At the RPBE//rev-vdW-DF2 level, the reaction Ru(acac)2(CO)2* → Ru(CH3C(O)CHC(CH2)O)(acac)(CO)2* + H* on Ru(0001) precovered with 12.6 Si per nm² (1.59 nm² cell, acac: acetylacetonate) (remark: the layer has a lower arrangement that the search missed; the barrier may be far too high, as the path may not begin at the reactant's lowest pose; the surface itself rearranges; the layer rearranges into a lower form than its reference; the search may have missed a lower arrangement of the layer; only an estimate, as no saddle converged; it binds differently on the clean surface) shows an energy of the transition state less that on the clean surface, both relative to the gas of 1.62 eV.
According to RPBE//rev-vdW-DF2, CH3OH(ads) → CH2OH(ads) + H(ads) on Mo(110) at a F precoverage of 10.7 nm⁻² (in-plane cell area 1.12 nm²) (remark: the layer has a lower arrangement that the search missed; the barrier may be too high, as the path starts above the reactants' lowest state; counts from the reactant's rearranged layer; the top may be too high, as its layer is in a higher form than the reactant's) has an energy of the transition state less that on the clean surface, both relative to the gas of 0.73 eV.
At the optB88-vdW//rev-vdW-DF2 level, the reaction RhCp(CO)2* + O* → Rh(cyclo[CCHCHCHCH])(CO)2* + OH* on Rh(111) precovered with 5.1 O per nm² (in-plane cell area 1.57 nm²) (remark: the same calculation in rev-vdW-DF2 missed its lab check on clean surfaces' barriers; the clean surface's cell may differ in width; it binds differently on the clean surface) shows an energy of the transition state less that on the clean surface, both relative to the gas of 1.64 eV.